Simulation summary

| Crystal | Space group | Case | Theory | Remark | Result |
|---|---|---|---|---|---|
| amorphous Al2O3 with 7.2 OH per nm² | - | reaction CH3O3S* + H2 → MeSO3H + H* at a full inhibitor layer of methanesulfonic acid (bound by MeSO3H + OH* → CH3SO3* + H2O; 3.6 per nm²), 1.11 nm² cell, gas at 10 Pa | transition-state theory on r²SCAN+rVV10 | this method missed its lab check on layers' densities and losses; a lower path may exist; one patch of a glass that a learned potential made; the reference surface relaxed to a lower form; the slab has a lower form | k_B T² d ln k/dT for the reaction from the adsorbed state at 250 °C 2.09 eV; log10 of the prefactor of the reaction from the adsorbed state in s⁻¹ at 250 °C 10.5; base-10 logarithm of the unimolecular rate constant from the adsorbed state in s⁻¹ at 250 °C -9.7; log10(k_rev/s⁻¹) at 250 °C 7.9; lg of the reactive collision probability at the surface at 250 °C -23.9 |
| a-InGaZnO4 | - | Ga atom (bonded to 4 O; to 5 O without the defect; 2.51 Å from the defect) at interstitial H (charge -1; as a hydroxyl; nearest metals Zn at 2.4 Å, Ga at 2.5 Å, Ga at 2.5 Å, In at 2.7 Å and Zn at 3.2 Å) | HSE06 on r²SCAN geometries | such values missed their lab check; a learned potential made the glass; metals trap two of the electrons, and in HSE06 such forms are almost never as stable as charge +1; includes a lasting rearrangement of the glass | ⁷¹Ga quadrupolar coupling constant C_Q 8.3 MHz |
| Al3Sc | Pm-3m | O trapped at a vacancy of Sc | r²SCAN+rVV10 on rescaled r²SCAN geometries | not checked against measurements | log₁₀(N_vac/N_host) for a trapped O fraction of 0.5 at T = 100 °C -4.0; log₁₀(N_vac/N_host) for a trapped O fraction of 0.5 at T = 400 °C -2.5; log₁₀(N_vac/N_host) for a trapped O fraction of 0.5 at T = 800 °C -1.8 |
| W at the Σ17 (530)[001] symmetric tilt grain boundary in bcc Mo | - | substituting for Mo 3.0 Å from the boundary plane, one solute atom per 0.87 nm² | r2SCAN | this method missed its lab check | dopant or impurity segregation energy, bulk Mo substitutional site as zero (negative if trapped) 0.03 eV |
| third transition state in the aqueous cleavage of the Si-Si bond of Si(SiH3)2(OH)-SiH3 (a cluster model of silicon) by water (helped by NH3) | - | 3 further explicit waters, etchant at 1 mol/L, associative path; at this point: H transfer | ωB97M-V/SMD//B3LYP-D4 | - | central Si atomic charge (IAO) 1.03 e; q_IAO(leaving Si) -0.05 e |
| B substituting for Si at the coincidence interface of C54 TiSi2(001) with Si-terminated 3C-SiC(111) | - | most stable site, one solute atom per 0.59 nm², matched at 3:7 surface cells, rotated by 10.7°, SiC strained by 1.6% and 1%, with a the shortest axis and c the longest | r2SCAN | an idealized interface, with no sites tried inside the SiC | shortest B-Si distance from the solute 2.01 Å; shortest B-Ti distance from the solute 2.15 Å; QTAIM charge of the B solute -1.98 e; Voronoi cell volume of the B solute 12.2 Å3 |
| reaction of adsorbed Mo(NH2)Br3 to form adsorbed Mo(HBr)(NH)Br2 at the molybdenum/nitrogen-terminated (001) face of beta-phase Mo2N | - | - | RPBE//rev-vdW-DF2 | - | activation energy (E_a) relative to the adsorbed reactant state 2.65 eV |
| the gas-phase reaction AuMe3(NH3) → AuMe3 + NH3 | - | - | ωB97M-V//PBE0-D3(BJ) | this method missed its lab check | bond dissociation enthalpy at 298 K 112.5 kJ/mol; Gibbs free energy of reaction at 298 K and 1 bar 68 kJ/mol; Gibbs free energy of reaction at 500 K and 1 bar 38 kJ/mol; Gibbs free energy of reaction at 700 K and 1 bar 9 kJ/mol |
| amorphous Ga2O3 | - | O atom (neighbours Ga at 1.88 Å (which has 4 O), Ga at 1.91 Å (5 O), Ga at 2.01 Å (5 O); 2.56 Å from the defect) at an O vacancy (charge +1; the missing O was bonded to 3 Ga; nearest metals Ga at 1.7 Å, Ga at 2.0 Å, Ga at 2.8 Å, Ga at 3.1 Å and Ga at 3.4 Å) | HSE06 on r²SCAN geometries | a learned potential made the glass; it may ionize in a larger cell; this form is never the stable one in HSE06 | s-like net spin within the atom's PAW radius 0.023 electrons; p contribution to the atom's net spin in its projector augmented-wave (PAW) sphere 0.051 electrons |
| electron-impact ion-pair formation from gas-phase InH3(OH2) producing InH3⁻ and H2O⁺ | - | - | ωB97M-V//ωB97X-D3(BJ) | not checked against measurements | thermochemical threshold at 0 K 12.40 eV |
| Co(CH3CH(CH3)NCHCNCH(CH3)CH3) adsorbed on Co/Si-terminated CoSi(100) precovered with 12.8 Si per nm² | - | 1.56 nm² of surface per periodic cell | RPBE//rev-vdW-DF2 | the same calculation in rev-vdW-DF2 missed its lab check on clean surfaces | formation energy relative to Co(s), CH4(g), NH3(g) and H2(g) 8.98 eV; ΔE_ads relative to the clean surface (positive = weaker adsorption) -0.59 eV |
| rutile TiO2 | P42/mnm, tetragonal | interstitial H (H(i)), charge +1, Cs symmetry, local vibrational mode: the highest of 2, mainly a stretch of O-H | r2SCAN | the perfect host has unstable modes in r2SCAN | proportion of the vibrational mode's kinetic energy localised on the hydrogen of the defect 0.94; fraction of the mode's kinetic energy on one O atom 0.98 Å from the defect H atom 0.06; tilt of the defect H atom's oscillation direction away from the c-axis 90 deg |